Compound, Space group, Functional, Formation energy [eV/atom]
VW₂, Fmmm, r2SCAN, -0.07
CsMgScI₆, P312, r²SCAN+rVV10, -1.41
Li₃FeO₄, P2/c, r²SCAN+U, -1.81
Ca8AgAl2, Immm, r2SCAN, -0.10
Mg₅ZnSn₄, P4/mmm, r2SCAN, -0.03
U2ZrSe6, C2/m, r²SCAN+rVV10, -1.48
Ca₂CuGa₃Ge₄, P-4m2, r2SCAN, -0.28
PrFeSi, P4/nmm, r2SCAN, -0.47
NaTi₂SbO₆, P4mm, r2SCAN, -2.62
YAg₆In₆, Immm, r2SCAN, -0.20
Y₈AsP₃S₄, R-3m, r2SCAN, -2.12
ScHfNb, P4/nmm, r2SCAN, 0.07
TlSrO₂Cl, P2₁/m, r2SCAN, -1.84
KScSnBr₆, P-31c, r²SCAN+rVV10, -1.57
C₆H₁₅Cu₆NS₅, P-1, r²SCAN+rVV10, -0.12
Y2Ni2Ga7Ge, I4mm, r2SCAN, -0.55
Hf₂CuZn, Fm-3m, r2SCAN, -0.14
NaLiNpO₄, Imma, r²SCAN+U, -2.63
BaAg6Ge2, P4/mmm, r2SCAN, -0.17
Y2NiAg, P4/mmm, r2SCAN, -0.31
LaVOTe₂, C2/m, r2SCAN, -1.88
AgAl4Te7, Pmn21, r²SCAN+rVV10, -0.35
CsSmS₂, P6₃/mmc, r²SCAN+rVV10, -2.16
Nb₄MoSe₉S, R3m, r²SCAN+rVV10, -0.97
Er₂CdGe₂, P4/mbm, r2SCAN, -0.80
AgCuF₃, C2/c, r2SCAN, -1.58
Ca₇In₃O₂, Cmmm, r2SCAN, -1.41
CoNi₁₄Ru, Amm2, r2SCAN, 0.04
Ac4O4Se3, Amm2, r2SCAN, -3.10
Ti₂PdC, P6₃/mmc, r2SCAN, -0.76
La₄AgSiN, Cmcm, r2SCAN, -0.73
Co2Rh5Ir2, C2/m, r2SCAN, 0.03